First-principles data

PtNi$_{2}$Cu$_{2}$Al$_{5}$ [P3m1, trigonal], neutral nickel self-interstitial (Ni$_{i}$), vs. pure elements, 30 atoms/cell by r²SCAN (remark: doubtful: it includes the strain energy of another functional's geometry) => defect formation energy -0.85 eV
NbP (niobium phosphide) [I4$_{1}$md, tetragonal], neutral lithium interstitial (Li$_{i}$), 36-atom supercell, P-rich conditions by r²SCAN (remark: doubtful: it includes the strain energy of another functional's geometry) => defect formation energy 1.17 eV
Ga$_{3}$BP$_{3}$Sb [P3m1, trigonal], neutral phosphorus on the gallium site (P$_{Ga}$) (site 2 of 3), vs. pure elements, 32 atoms/cell by PET-MAD-S 1.6 (machine-learned potential) => defect formation energy 2.66 eV
LiCrSSe [R3m, rhombohedral], neutral sulfur vacancy (V$_{S}$), vs. pure elements, 28 atoms/cell by WC (remark: doubtful: it includes the strain energy of another functional's geometry) => defect formation energy 3.32 eV
TiTaW [Imma, orthorhombic], neutral titanium vacancy (V$_{Ti}$), vs. pure elements, 36 atoms/cell by PET-OMat-S (machine-learned potential) => defect formation energy 2.49 eV
ordered Sn$_{0.5}$Si$_{0.5}$C [P$\bar{4}$m2, tetragonal], neutral tin vacancy (V$_{Sn}$), vs. pure elements, 32 atoms/cell by MS2 (remark: doubtful: it includes the strain energy of another functional's geometry) => defect formation energy 5.12 eV
SbBN$_{2}$ [P$\bar{3}$m1, trigonal], neutral boron vacancy (V$_{B}$), vs. pure elements, 32 atoms/cell by rev-vdW-DF2 => defect formation energy 5.49 eV
Ni$_{2}$Al$_{5}$ [P6$_{3}$/mmc, hexagonal], neutral aluminum vacancy (V$_{Al}$) (next to 8 Al and 3 Ni), 28-atom supercell, Al-rich conditions by GGA-PBE => defect formation energy 0.67 eV
SnHf$_{3}$O$_{8}$ [P3m1, trigonal], neutral oxygen vacancy (V$_{O}$) (site 4 of 4), vs. pure elements, 36 atoms/cell by DFT-LDA => defect formation energy 3.96 eV
Cd2HgTe3 [I-4m2], neutral Hg vacancy, 30-atom cell, from the pure elements by GGA-PBEsol => defect formation energy 1.79 eV
VSiC$_{2}$ [P6$_{3}$mc, hexagonal], neutral silicon on the carbon site (Si$_{C}$) (next to 3 Si and 1 V), vs. pure elements, 32 atoms/cell by DFT-LDA (remark: doubtful: it includes the strain energy of another functional's geometry) => defect formation energy 2.10 eV
AlGaMgO$_{4}$ [R3m, rhombohedral], neutral aluminum on the gallium site (Al$_{Ga}$), vs. pure elements, 28 atoms/cell by MACE-MPA-0 (machine-learned potential) => defect formation energy -3.16 eV
α-zinc phosphide [P4$_{2}$/nmc, tetragonal], neutral hydrogen interstitial (H$_{i}$), 40-atom supercell, P-rich conditions by GGA-PBEsol (remark: doubtful: it includes the strain energy of another functional's geometry) => defect formation energy 0.96 eV
Hf$_{2}$ZrTiO$_{8}$ [I$\bar{4}$2m, tetragonal], neutral oxygen self-interstitial (O$_{i}$), vs. pure elements, 24 atoms/cell by GGA-PBEsol => defect formation energy 1.69 eV
Rh$_{3}$Pb$_{2}$Se$_{2}$ [R$\bar{3}$m, rhombohedral], neutral selenium vacancy (V$_{Se}$), vs. pure elements, 28 atoms/cell by MACE-MPA-0 (machine-learned potential) => defect formation energy 2.16 eV
wurtzite AlN [P63mc], neutral Al vacancy, under -0.5% of biaxial strain in the (0001) plane, 36-atom cell, N-rich by MACE-MPA-0 (machine-learned potential) => defect formation energy 5.45 eV
In5As4Sb [I-4], neutral As interstitial, 30-atom cell, from the pure elements by GGA-PBE (remark: doubtful) => defect formation energy 2.17 eV
SnHf$_{2}$SiO$_{8}$ [Imm2, orthorhombic], neutral hafnium vacancy (V$_{Hf}$) (site 2 of 2), vs. pure elements, 24 atoms/cell by r²SCAN (remark: doubtful: it includes the strain energy of another functional's geometry) => defect formation energy 17.30 eV
TaW$_{2}$MoN$_{4}$ [P3m1, trigonal], neutral molybdenum on the tungsten site (Mo$_{W}$) (site 1 of 2), vs. pure elements, 32 atoms/cell by GGA-PBE => defect formation energy -0.26 eV
Hf2CSn MAX phase [P63/mmc], neutral Hf vacancy, 32-atom cell, from the pure elements by SevenNet-0 (machine-learned potential) => defect formation energy 3.73 eV
cubic strontium disilicide, neutral boron interstitial (B$_{i}$), 24-atom supercell, Sr-rich conditions by r²SCAN => defect formation energy 2.14 eV
L12 CoNi$_{3}$, neutral hydrogen interstitial (H$_{i}$), 32-atom supercell, Ni-rich conditions by MACE-MPA-0 (machine-learned potential) => defect formation energy 0.05 eV
MgCdZnTe$_{3}$ [P3m1, trigonal], neutral cadmium on the tellurium site (Cd$_{Te}$) (next to 3 Mg and 1 Zn), vs. pure elements, 24 atoms/cell by r²SCAN+D4 => defect formation energy 4.52 eV
FeSi-type ruthenium monosilicide [P2$_{1}$3, cubic], neutral ruthenium vacancy (V$_{Ru}$), 32-atom supercell, Si-rich conditions by GGA-PBEsol => defect formation energy 0.23 eV